Calculated properties

Compound & Space group & System & Method & Result \\
\hline
cubic NaVN$_{2}$ & Fd-3m, No. 227 & - & GGA-PBEsol & G$_{VRH}$ 17.35 GPa; Young's modulus (Voigt–Reuss–Hill average) 49.46 GPa; stiffness matrix element C11 122.0 GPa; stiffness matrix element C12 103.9 GPa; stiffness matrix element C44 26.80 GPa \\
trigonal InGa$_{3}$Tl$_{4}$Se$_{8}$ & P3m1, No. 156 & biaxially strained by -0.5% in the (0001) plane & MACE-MPA-0+D3(BJ) (machine-learned potential) & strain energy 0.327 meV atom⁻¹; half-trace of the in-plane stress tensor (compression negative) -0.375 GPa \\
monoclinic Sn$_{4}$Se$_{3}$Te & Pm, No. 6 & - & GW (G0W0@r²SCAN) & theoretical E$_{g}$ 0.80 eV \\
trigonal La$_{2}$Y$_{3}$ScSe$_{9}$ & P3m1, No. 156 & - & M06-HF & theoretical minimum direct band gap 6.394 eV \\
NbS & P4/nmm & - & r²SCAN & stiffness matrix element C33 113.2 GPa; stiffness matrix element C44 38.57 GPa; ν$_{VRH}$ 0.279; longitudinal wave speed c$_{L}$ in a polycrystal 5.500 km/s; polycrystalline shear wave velocity 3.045 km/s; Debye temperature from elastic constants 401.4 K \\
Sc2RuNi & P4/mmm & - & PET-OMat-S (machine-learned potential) & atomic volume 16.2 Å^3/atom \\
monoclinic Tl$_{2}$SnSeTe & P2$_{1}$/m, No. 11 & at the lattice parameters of K$_{2}$SnSeTe & LDA (VWN) & theoretical E$_{g}$ 0.48 eV \\
rhombohedral CdGaSbSe & R3m, No. 160 & - & RPA@r²SCAN & E$_{form}$ -0.47 eV/atom \\